Computed values

thermal atomic layer deposition of ruthenium on Ru(101̄5) with Ru(C₆H₆)(CHD) as precursor and N₂H₄ as co-reactant, doses: 10 Pa for 2 s then 100 Pa for 10 s, with 5 s purges, chd: 1,3-cyclohexadiene by a mean-field microkinetic model on optB88-vdW//rev-vdW-DF2 (worse than guessing on published processes) (remark: this model missed its lab check; every site acts as a step edge in the model; the precursor already loosens a ligand as it lands; the model has no sink for the precursor's carbon, so any that stays limits growth; no growth of Ru, with solid C favoured; that may be false, as this functional puts deposition too far uphill) -> net Ru atom uptake per ALD cycle at 100 °C 0.00 atoms/nm², net Ru atom uptake per ALD cycle at 200 °C 0.00 atoms/nm², net Ru atom uptake per ALD cycle at 300 °C 0.091 atoms/nm²